Q: What does HSE06 hybrid DFT give for CuPt-ordered In₀.₅Ga₀.₅P (R3m, No. 160)?
A: The calculated least direct gap is 1.49 eV and the calculated band gap with spin-orbit coupling is 1.46 eV.
In the lab, it shows a band gap of 1.85 eV (CuPt-ordered, 298 K, ordered alloy, smallest gap observed).

Q: What does r2SCAN meta-GGA give for In2WO6 (P212121)?
A: The calculated least direct gap is 3.20 eV and the calculated band gap with spin-orbit coupling is 3.16 eV.

Q: What does HSE06 hybrid DFT give for C5H3N2S2 (P21)?
A: The calculated least direct gap is 1.60 eV.

Task: estimate the HSE06 hybrid DFT result for CsRbKSb (P-3m1).
Answer: calculated least direct gap 0.94 eV, calculated band gap with spin-orbit coupling 0.77 eV and calculated least direct gap with spin-orbit coupling 0.77 eV